{"compound": "Ti₃Ni₄ intermetallic", "space_group": "R3̄", "method": "r²SCAN", "D(E_F) [per eV per atom]": 0.67}
{"compound": "La₅Ir₄Sn₁₀ intermetallic", "space_group": "P4/mbm", "method": "r²SCAN", "D(E_F) [per eV per atom]": 0.46}
{"compound": "Sc₅RhPt₄ intermetallic", "space_group": "P4/mmm", "method": "r²SCAN", "D(E_F) [per eV per atom]": 0.49}
{"compound": "cerium cobalt arsenide CeCo₂As₂", "space_group": "I4/mmm", "method": "r²SCAN", "D(E_F) [per eV per atom]": 0.62}